Crystal, Space group, System, Functional, Remark, Result, expt.
SnGeTiO6, #149, -, SOGGA11, -, bulk modulus B0 181 GPa, -
FeNaO6I, #149, -, GGA-PBEsol, -, G_VRH 31.42 GPa; Young's modulus (Voigt–Reuss–Hill average) 80.51 GPa; elastic tensor component C11 206.7 GPa; elastic tensor component C12 95.97 GPa; elastic tensor component C13 17.96 GPa; elastic tensor component C33 47.61 GPa, -
BiScO2S, P4mm, -, GGA-PBEsol, -, bulk modulus B0 101 GPa, -
Pt5Ba, #191, -, r²SCAN+D3(BJ)-ATM, -, cell volume per atom 19 A^3/atom, -
Pb3CdSe4, #221, -, DFT-LDA, doubtful: it includes the strain energy of another functional's geometry, "E_mix (ref. PbSe and CdSe, both Fm-3m) 41.58 meV per atom", -
TaTi2Ge3, #47, -, r²SCAN-L, -, cell volume per atom 16 A^3/atom, -
Cs2AlCl5, P4/mmm, -, PET-MAD-S 1.6 (machine-learned potential), -, frequency of the lowest Γ-point optical mode (negative values denote imaginary frequencies) -103.0 cm⁻¹, -
SnGe7Si4, #1, (001)-plane biaxial strain: +1.6%, HSE, -, calculated bandgap 0.6 eV, -
Zr4N, Cmmm, -, GGA-PBEsol, -, D(E) averaged from about 0.2 eV below to about 0.2 eV above EF 0.732 states/eV per atom; directionally averaged bare plasma frequency 2.860 eV; direction-averaged ρλ 19.94 10⁻¹⁶ Ω m², -
PtAl, #221, with the lattice vectors of ScPt, GGA-PBEsol, doubtful, avg. Fermi velocity vF 8.829 10⁵ m/s, -
InPS2Se2, #5, -, PET-OMat-S+D3(BJ) (machine-learned potential), -, formation enthalpy -0.4 eV atom⁻¹, -
VAu3Se4, #215, (110)-plane biaxial strain: -0.75%, GGA-PBEsol, -, frequency of the lowest Γ-point optical mode (negative values denote imaginary frequencies) 31.26 cm⁻¹, -
Ta2Hf2C3N, #47, -, DFT-LDA, -, cell volume per atom 11 A^3/atom, -
ScBa2O3, #71, "ε = +1.5% along [001], all other strain components zero", r²SCAN+SOC, -, D(E) averaged from about 0.2 eV below to about 0.2 eV above EF 0.122 states/eV per atom; strain-induced change in total energy 2.033 meV per atom; applied uniaxial stress (σ > 0 for tension) 2.268 GPa, -
Zn2CuTi3, #123, -, AM05, -, cell volume per atom 15 A^3/atom, -
normal spinel magnesium aluminium oxide, -, -, RPA@r²SCAN, -, formation enthalpy -3.4 eV atom⁻¹, "formation enthalpy = -2299.1 kJ/mol (spinel, 298.15 K, about 15% inversion)"